Computed values

compound	symmetry	system	theory	surface energy [J/m2]
MgPdAuZn	F-43m	(110) surface, 6.6 Å film	PBEsol	1.12
TaRu2	I41/amd	(101) surface, 7.6 Å film	PET-OMAD-S (machine-learned potential)	3.18